DFT results

Q: What does DFT-r2SCAN give for Pd₈PtIn₂ in C2/m?
A: The plasma frequency is 4.01 eV, the √⟨v_F²⟩ is 3.86 ×10⁵ m/s, the interconnect figure of merit ρλ is 13.6 ×10⁻¹⁶ Ω m², the ωp,min is 3.43 eV, the maximum plasma frequency is 4.30 eV and the ρλ along the most favorable axis is 11.5 ×10⁻¹⁶ Ω m².